Computed values

Tm2YbS4 (space group Pnma) | DFT-r2SCAN | site moments without the 4f moments of Tm (Yb): 0.07 μB